Cr3 Ga1 S6 (space group P3m1, no. 156)
functional: DFT-r2SCAN
average Ga Bader charge: 1.33 e
average Cr Bader charge: 1.40 e
average S Bader charge: -0.92 e

At1 H1 Yb1 (space group P4/nmm, no. 129)
functional: r2SCAN+rVV10
ytterbium 5d occupation number per atom: 1.6
occupied Yb 5d band center relative to the valence band maximum: -5.29 eV
ytterbium 4f occupation number per atom: 13.9
occupied Yb 4f band center relative to the valence band maximum: -0.10 eV
hydrogen 1s occupation number per atom: 1.1
occupied H 1s band center relative to the valence band maximum: -5.25 eV